DFT results

Q: What does DFT (r2SCAN) give for Ir2Er6BaPo2 (Imm2) (element: F) (remark: 4f levels left out)?
A: The mean binding energy of fluorine atoms in the host's interstices is 6.05 eV, the volumetric strain ΔV/V_0 due to filling with F is 3.6 %, the energy of the F-filled structure relative to competing phases is 121 meV/atom, the avg. E_bind of F inserted into the host is 6.05 eV and the magnitude of the volume change per added F atom is 5.6 Å³.